First-principles data

Crystal & Space group & Case & Method & Remark & Electron effective mass [m_0] \\
\hline
PbCdSn$_{2}$SeS$_{3}$ & #8 & - & MGGAC & - & 0.28 \\
C$_{2}$H$_{6}$Hg$_{2}$O$_{6}$S$_{2}$ & #15 & at 4.5 GPa & r²SCAN+D4 & - & 0.67 \\
YScGaN$_{3}$ & #44 & at 10 GPa & PBEsol & - & 0.32 \\
Pb$_{2}$SnSiP$_{4}$ & #82 & - & PBEsol & doubtful: the gap is so narrow that the bands may be inverted & 0.20 \\
PbSnSe$_{2}$ & #38 & - & v2-sregTM & - & 0.22 \\
Sn$_{3}$PtS$_{7}$Te & #160 & +3% [0001] uniaxial strain & HSE06 & - & 0.49 \\
C$_{4}$H$_{12}$Br$_{4}$FeP & #216 & - & HISS & doubtful & 2.15 \\
MgZn3Se3Te & P3m1 & - & PBEsol & - & 0.11 \\
GaAl4PAs4 & Imm2 & - & r²SCAN & doubtful & 0.33 \\
Hf$_{4}$ZrS$_{10}$ & #12 & [010]–[001] shear strain: +4.5% & rev-vdW-DF2 & doubtful & 0.52 \\
MgHg2WN4 & I-42m & - & mBJ & - & 0.41 \\
C$_{7}$H$_{8}$S & #4 & at 2 GPa & r²SCAN+rVV10 & - & 1.15 \\